Simulation summary

monoclinic ZrTa2Nb3N6 (space group C2/m, No. 12), at 4 GPa / GGA-PBE / largest Ta–ligand distance in the first coordination shell: 2.190 angstrom / relative change in volume ΔV/V0: -1.451 %
orthorhombic ordered K0.5Na0.5Ta0.5Nb0.5O3 (space group Pmmm, No. 47), -2.4% biaxial strain parallel to (100) / GGA-PBEsol / largest Ta–ligand distance in the first coordination shell: 2.000 angstrom / strain perpendicular to the (100) plane: 0.869 %
M'-YTaO4 (space group P2/c, No. 13), +2.4% biaxial strain parallel to (010) / GGA-PBEsol / largest Ta–ligand distance in the first coordination shell: 2.217 angstrom / strain perpendicular to the (010) plane: -2.260 %
orthorhombic HfTaTi2Si4 (space group Pmmm, No. 47), at 12 GPa / GGA-PBEsol / largest Ta–ligand distance in the first coordination shell: 2.793 angstrom / relative change in volume ΔV/V0: -7.027 %
monoclinic ordered Ta1.6Nb0.4C (space group C2/m, No. 12), +4.5% uniaxial strain parallel to [100] / GGA-PBEsol / largest Ta–ligand distance in the first coordination shell: 2.199 angstrom / average Poisson strain: -1.292 %
orthorhombic Ti2TaCo6Al3 (space group Pmm2, No. 25), +1.5% biaxial strain parallel to (001) / GGA-PBEsol / largest Ta–ligand distance in the first coordination shell: 2.775 angstrom / strain perpendicular to the (001) plane: -1.761 %
orthorhombic ordered Ta0.5Nb0.5WSe4 (space group Pmm2, No. 25), -1.6% biaxial strain parallel to (010) / rev-vdW-DF2 / largest Ta–ligand distance in the first coordination shell: 2.581 angstrom / strain perpendicular to the (010) plane: 0.650 %
orthorhombic CrTaO4 (space group Cmmm, No. 65), -2% biaxial strain parallel to (001) / GGA-PBE / largest Ta–ligand distance in the first coordination shell: 2.011 angstrom / strain perpendicular to the (001) plane: 1.280 %
orthorhombic TaRe2Mo2P5 (space group Amm2, No. 38) / GGA-PBE / largest Ta–ligand distance in the first coordination shell: 2.499 angstrom
orthorhombic TiTaCoAl3 (space group Amm2, No. 38), +0.75% biaxial strain parallel to (010) / r²SCAN / largest Ta–ligand distance in the first coordination shell: 3.004 angstrom / strain perpendicular to the (010) plane: -0.717 %
Ti4Ta3VC8 (space group C2/m), +2.4% uniaxial strain along [001] / r²SCAN / largest Ta–ligand distance in the first coordination shell: 2.224 angstrom / average Poisson strain: -0.480 %
orthorhombic Ta2O5 (space group Pmm2, No. 25), +1% biaxial strain parallel to (001) / GGA-PBE / largest Ta–ligand distance in the first coordination shell: 2.521 angstrom / strain perpendicular to the (001) plane: -0.578 %
Ta2S5 (space group C2/m), at 1 GPa / GGA-PBEsol / largest Ta–ligand distance in the first coordination shell: 2.732 angstrom / relative change in volume ΔV/V0: -2.463 %
orthorhombic Ti3TaAl8 (space group Imm2, No. 44), +2% biaxial strain parallel to (010) / GGA-PBEsol / largest Ta–ligand distance in the first coordination shell: 3.103 angstrom / strain perpendicular to the (010) plane: -1.376 %
TaVO4 (space group Cmmm), -0.8% biaxial strain in the (001) plane / GGA-PBE / largest Ta–ligand distance in the first coordination shell: 2.011 angstrom / strain perpendicular to the (001) plane: 0.635 %
monoclinic Ta2NbN3 (space group Cm, No. 8), +2% biaxial strain parallel to (001) / GGA-PBEsol / largest Ta–ligand distance in the first coordination shell: 2.265 angstrom / strain perpendicular to the (001) plane: -1.094 %